Mg₄CuZn₂ [R3̄m, no. 166]; r2SCAN; unscreened plasma energy of free electrons 6.98 eV; least unscreened plasma energy over polarisations 6.49 eV; lowest plasmon 11.60 eV; plasmonic quality −ε1/ε2 at 633 nm 0.59; sunlight absorbed by an opaque piece 23 %; daylight through a 10 nm film 16 %
ErCuSi [P6₃/mmc, no. 194]; r2SCAN; unscreened plasma energy of free electrons 3.03 eV; least unscreened plasma energy over polarisations 2.26 eV; lowest plasmon 15.52 eV; plasmonic quality −ε1/ε2 at 633 nm 0.55; sunlight absorbed by an opaque piece 44 %; daylight through a 10 nm film 39 %
Y₂HfIr₂In₃ [Amm2, no. 38]; r2SCAN; unscreened plasma energy of free electrons 3.59 eV; least unscreened plasma energy over polarisations 2.78 eV; lowest plasmon 14.07 eV; plasmonic quality −ε1/ε2 at 633 nm 0.12; sunlight absorbed by an opaque piece 38 %; daylight through a 10 nm film 24 %
Sr2Ir2In3 [C2/m]; r2SCAN; unscreened plasma energy of free electrons 3.11 eV; least unscreened plasma energy over polarisations 2.28 eV; lowest plasmon 11.64 eV; plasmonic quality −ε1/ε2 at 633 nm 0.21; sunlight absorbed by an opaque piece 45 %; daylight through a 10 nm film 38 %